DFT results

hybrid DFT (HSE06) gives YMgPt2Sb2 in P-4m2 (remark: doubtful: it includes the strain energy of another functional's geometry) a formation energy referenced to the F4̄3m phases of MgPtSb and YPtSb of 43.03 meV atom⁻¹.